DFT results

We ran RPBE at r2SCAN's lattice on P on C's site next to a vacancy of C in 4H-SiC (P63mc) (4H polytype, charge -1, C1 symmetry) (remark: the structure may be metastable in r2SCAN) and found that its average distance between the defect P atom and 3 neighboring Si atoms is 2.163 Å.